Calculated properties

According to r2SCAN+U, Ba2V2O7 in P-1 has an E_f of -3.0 eV atom⁻¹. At the DFT (r2SCAN) level, MgCd3O4 in P-43m shows an E_f of -1.6 eV atom⁻¹. According to DFT (r2SCAN), SrLaAl₃O₇ in Cmm2 has an E_f of -3.4 eV atom⁻¹. According to DFT (r2SCAN), FeAlO₄ in P2₁/c has an E_f of -2.0 eV atom⁻¹. According to B3LYP, AgCu₁₅Al₁₆Se₂₄S₈ in P1 has an E_f of -1.0 eV atom⁻¹. At the DFT (r2SCAN) level, CaZrGe₂O₇ in C2 shows an E_f of -2.7 eV atom⁻¹. According to DFT (r2SCAN), Gd(OH)S in Pnma has an E_f of -2.2 eV atom⁻¹. At the vdW-DF-cx level, GeAs₄Se₇ in P3̄m1 shows an E_f of -0.1 eV atom⁻¹. At the hybrid DFT (HSE06) level, Ag₂BiGa₂Al₇S₁₆ in C2 shows an E_f of -0.9 eV atom⁻¹. According to r2SCAN+rVV10, BiSbTe₂ in P3m1 has an E_f of -0.1 eV atom⁻¹. At the DFT (r2SCAN) level, lithium pyrophosphate in P1̄ shows an E_f of -2.5 eV atom⁻¹. At the DFT (r2SCAN) level, ZrNb₃In₂C₂ in P3m1 shows an E_f of -0.6 eV atom⁻¹. According to r2SCAN+U+rVV10, Cu₂ZnO₄ in I4₁/amd has an E_f of -0.9 eV atom⁻¹. According to DFT (r2SCAN), CuPt-type PtAg has an E_f of -0.1 eV atom⁻¹. At the DFT (r2SCAN) level, Bi₂FeO₆ in P4₂/mnm shows an E_f of -1.1 eV atom⁻¹. At the DFT (r2SCAN) level, Au₈Zn₂Sb in C2/m shows an E_f of -0.1 eV atom⁻¹. According to r2SCAN+D4, Bi₄CdTe₇ in P3̄m1 has an E_f of -0.3 eV atom⁻¹. At the DFT (r2SCAN) level, Cu₂HgO₄ in I4₁/a shows an E_f of -0.6 eV atom⁻¹. At the DFT (r2SCAN) level, RbZn₄P₃ in R3̄m shows an E_f of -0.4 eV atom⁻¹. According to DFT (r2SCAN), ZrFe₆Sn₆ in P6/mmm has an E_f of 0.0 eV atom⁻¹. At the DFT (r2SCAN) level, Mg₄Ag₅In in P4/mmm shows an E_f of -0.2 eV atom⁻¹. At the DFT (r2SCAN) level, La₂Rh₂In in P4/mbm shows an E_f of -0.8 eV atom⁻¹. According to DFT (r2SCAN), Mn15Ni16Ag in Fm-3m has an E_f of -0.3 eV atom⁻¹. According to DFT (r2SCAN), Gd₂Pt in Pnma has an E_f of -0.9 eV atom⁻¹.